First-principles data

formula; space group; case; functional; remark; result
cubic yttrium aluminum oxide Y3AlO; #221; lanthanum-for-yttrium substitution, 1 in 24; r2SCAN meta-GGA; -; "unit cell dimension a 4.734 Å; average distance from the impurity site to the 2 nearest atoms 2.509 Å; relative change in volume per atom 0.943 %"
PbTe3; P4/nmm; (100) surface, 11.2 Å film; HSE06 hybrid DFT; doubtful: it includes the strain energy of another functional's geometry; surface energy σ 0.19 J/m2
monoclinic silver tin selenide Ag4Sn2Se5; #12; bismuth-for-tin substitution, 1 in 6; DFT (PBEsol); -; substitution energy E_sub 0.14 eV
tetragonal palladium platinum germanide PdPtGe; #129; -; DFT-LDA; -; calculated band gap Eg 0.00 eV
LaRhSn3; I4mm; (100) surface, 7.1 Å film; r2SCAN meta-GGA; -; "mean nearest-neighbor separation 2.738 Å; vertical distance between the film's topmost and bottommost nuclei 5.087 Å; minimum interatomic distance 2.510 Å"
trigonal thallium chromium fluoride Tl2CrF6(10-11); #164; 10.4 Å film; r²SCAN+rVV10; -; electron affinity 6.73 eV
tetragonal Co-Pt-Ni-Al compound CoPtNi2Al4(110); #99; 10.2 Å film; DFT (PBEsol); -; magnetic moment 0.03 Bohr magnetons per atom
orthorhombic Zr-Ru-In compound ZrRuIn(110); #63; 8.1 Å film; DFT (PBEsol); -; surface energy σ 1.79 J/m2
rhombohedral rubidium platinum arsenide Rb4PtAs2; #166; tin-for-arsenic substitution, 1 in 8; rev-vdW-DF2; doubtful: it includes the strain energy of another functional's geometry; substitution energy E_sub 1.00 eV
hexagonal Cu-Zn-Ga compound Cu6ZnGa; #187; gold-for-copper substitution (site 1 of 2), 1 in 18; r2SCAN meta-GGA; -; "unit cell dimension a 5.178 Å; unit cell dimension c 4.241 Å; average distance from the impurity site to the 12 nearest atoms 2.648 Å; relative change in volume per atom 2.462 %"
Au3Sn2Sb2; C2/m; (110) surface, 8.1 Å film; HSE06 hybrid DFT; doubtful: it includes the strain energy of another functional's geometry; surface energy σ 0.47 J/m2
monoclinic Zn2Si2As3Sb; #5; bismuth-for-antimony substitution, 1 in 4; RS-DDH; -; "calculated widest DOS gap near the Fermi level EF 1.021 eV; calculated occupied-unoccupied gap 1.021 eV"